[r²SCAN] ZnInSn [P-1]: permittivity at 633 nm (ε1) = -39, permittivity at 633 nm (ε2) = 25
[r²SCAN] Ti₆IrZn [No. 200]: site moments (Ti) = 0.45 μB, site moments (Ir) = -0.07 μB
[r²SCAN] KNaPdH₄ [No. 119]: volume = 16.0 Å³/atom
[r²SCAN+rVV10] C₂₂H₁₈N₂O₄ [No. 2]: electrons per atom (filled shells, C 2p) = 2.8, band centre from the valence band top (filled shells, C 2p) = -4.84 eV, electrons per atom (filled shells, H 1s) = 0.7, band centre from the valence band top (filled shells, H 1s) = -5.89 eV, electrons per atom (filled shells, O 2p) = 4.7, band centre from the valence band top (filled shells, O 2p) = -3.58 eV
[r²SCAN shifted to the HSE06 gap] CeAc2UO8 [P2/m]: refractive index at long wavelengths = 2.24, electronic permittivity = 5.00, refractive index at 589 nm = 2.33, birefringence at long wavelengths = 0.212, birefringence at 589 nm = 0.226, Abbe number = 15
[r²SCAN] Pt8Ga3Ge [Pm]: mean Bader basin volume (Pt) = 17.4 Å³, mean Bader basin volume (Ga) = 10.0 Å³, mean Bader basin volume (Ge) = 11.1 Å³
[r²SCAN+rVV10 shifted to the HSE06 gap] C₁₁H₉Cl₂N₃O₅ [No. 2]: refractive index at long wavelengths = 1.79, electronic permittivity = 3.20, refractive index at 589 nm = 1.84, birefringence at long wavelengths = 0.426, birefringence at 589 nm = 0.484, Abbe number = 19
[r²SCAN+U] BaFe₂(P₂O₇)₂ [No. 15]: nearest neighbours (P–O) = 1.51 Å, nearest neighbours (Fe–O) = 1.96 Å, nearest neighbours (Ba–O) = 2.79 Å
[r²SCAN] Li₂PuSbSe₄ [No. 10]: energy above hull = 12 meV/atom, cohesive energy = 3.61 eV/atom, density = 6.04 g/cm³, formation energy with spin-orbit coupling = -1.211 eV/atom
[r²SCAN] Y₃Pt₇Ag₂ [No. 166]: shear modulus = 49.2 GPa, Young's modulus = 134 GPa, Poisson ratio = 0.36, density = 13.7 g/cm³, hydrostatic bulk modulus = 165 GPa, universal anisotropy index = 1.1
[r²SCAN+SOC] NaCuTe [No. 129]: valence spin splitting = 0.00 meV, valence spin splitting coefficient α = 0.00 eV Å, conduction spin splitting = 0.00 meV, conduction spin splitting coefficient α = 0.00 eV Å
[r²SCAN] Tb₂Fe₁₂P₇ [No. 6]: plasma frequency = 1.24 eV, rms Fermi velocity = 1.29 ×10⁵ m/s, resistivity times mean free path = 45.7 ×10⁻¹⁶ Ω m², lowest plasma frequency = 1.02 eV, highest plasma frequency = 1.40 eV, resistivity times mean free path along best axis = 37.2 ×10⁻¹⁶ Ω m²
[r²SCAN+rVV10] Ca₂Bi₃ [No. 71]: interband ε2 (0.5 eV) = 8.2, interband ε2 (0.75 eV) = 8.8, interband ε2 (1 eV) = 7.3, interband ε2 (1.25 eV) = 8.6, interband ε2 (1.5 eV) = 10, interband ε2 (2 eV) = 17
[r²SCAN] NaSr₃PtO₆ [No. 167]: mean spins with what they induce (Pt) = 0.98 μB
[r²SCAN] W₂Ir₃Ga [No. 123]: interband ε2 (3 eV) = 22, interband ε2 (5 eV) = 14
[r²SCAN+rVV10] C₄H₃₂N₂O₂₀P₄Zn [No. 2]: energy above hull = 66 meV/atom, cohesive energy = 4.09 eV/atom, density = 1.92 g/cm³